Simulation summary

Compound; Symmetry; System; Theory; net spin moment [μB/atom]
rhombohedral Li4CoCuIn2; R3m; biaxially strained by +0.75% in the (11-20) plane; GGA-PBEsol; 0.03
CrPS4; C2/m; -; r²SCAN+rVV10; 0.50
Ba3CdCrO6; R-3c; -; r²SCAN; 0.00
tetragonal RbLaVO4; P4/nmm; -; PBE+U; 0.00